With B1WC, we obtain for silicon carbide (SiC) (P3m1) (under uniaxial strain of -1% in the [1-100] direction) a theoretical smallest valence-to-conduction band gap at the same k-point of 3.884 eV and a median photon energy hν for optical transitions of 8.700 eV. As measured, unstrained SiC (cubic, F-43m) has a smallest direct gap of 6.0 eV (300 K).
With HSEsol, we obtain for α-molybdenum monoboride (under uniaxial strain of +1% in the [001] direction) a theoretical electronic band gap of 0.00 eV. Experiment gives unstrained MoB (α, I41/amd) a band gap of 0 eV (metallic, no gap).
With DFT (PBEsol), we obtain for plutonium monosilicide (PuSi) (Pnma) a near-Fermi-level density of states (DOS, window half-width ≈ 0.2 eV) of 3.241 states/eV per atom, a DOS spin polarization near EF of 85.36 % and a maximum site-projected spin moment of 4.932 μB.
With PET-OMat-S (machine-learned potential), we obtain for Mo2Pt3 (P3m1) (P = 12 GPa) a volume of 14.9 Å³/atom.
Calculations on strontium hafnate (SrHfO3) (Cmcm) (under uniaxial strain of +2% in the [100] direction) with r2SCAN meta-GGA yield a hole eff. mass (directional harmonic avg.) of 2.419 m0, a strain energy of 1.900 meV per atom and a σ_uniaxial (tensile > 0) of 1.590 GPa.
Calculations on Zr2OsCo (R-3m) ((110) in-plane biaxial strain of -3%) with HSE06 hybrid DFT (remark: not the ground state) yield a near-Fermi-level density of states (DOS, window half-width ≈ 0.4 eV) of 0.396 states/eV per atom, a maximum site-projected spin moment of 1.846 μB, a strain energy of 32.48 meV per atom and an average in-plane normal stress (+ tensile, − compressive) of -10.46 GPa.
With DFT (PBEsol), we obtain for LuWO4 (Cmmm) a near-Fermi-level density of states (DOS, window half-width ≈ 0.2 eV) of 0.469 states/eV per atom, a G_VRH of 75.85 GPa, a Hill Young's modulus EH of 202.2 GPa, an isotropic Poisson ratio (VRH) of 0.333, a polycrystalline longitudinal sound velocity of 5.668 km/s and a transverse acoustic velocity vT in polycrystalline form of 2.839 km/s.
With SCAN+rVV10, we obtain for Nb3V3Fe2 (C2/m) (remark: doubtful: it includes the strain energy of another functional's geometry) a formation enthalpy of 0.05 eV/atom.
With r2SCAN+SOC, we obtain for TiPd2In (P4/mmm) a near-Fermi-level density of states (DOS, window half-width ≈ 0.2 eV) of 0.552 states/eV per atom and a mean Fermi velocity ⟨vF⟩ of 3.627 10⁵ m/s.
With PET-OMat-S (machine-learned potential), we obtain for CdMn2GeO6 (R3) a volume of 11.3 Å³/atom.
With PBEsol+DMFT, we obtain for MoPO5 (C2/c) (at 8 GPa) a largest persistent d-electron local moment in the paramagnet of 0.762 μB, a highest instantaneous on-site magnetic moment of the d electrons of 1.674 μB and an effective mass enhancement of 1.929.
With HSE06 hybrid DFT, we obtain for Np2Te5 (P4_2/nmc) (under uniaxial strain of +0.5% in the [110] direction) a near-Fermi-level density of states (DOS, window half-width ≈ 0.4 eV) of 0.536 states/eV per atom, a DOS spin polarization near EF of 46.99 % and a maximum site-projected spin moment of 3.718 μB.
Calculations on Ti2Se3 (R-3m) with r2SCAN+rVV10 yield a near-Fermi-level density of states (DOS, window half-width ≈ 0.2 eV) of 0.813 states/eV per atom.
Calculations on Ba2CoOsO6 (I4/mmm) (lattice fixed to that of Sr2CoOsO6) with HSE06 hybrid DFT yield a magnetic moment of 0.50 μB per atom.
With r2SCAN meta-GGA, we obtain for CuIn8 (I4/mmm) (P = 2 GPa) a volume of 23.3 Å³/atom.
Calculations on ordered Ba0.75Ca0.25Te (P4/mmm) with DFT-LDA yield a bulk modulus B0 of 36 GPa.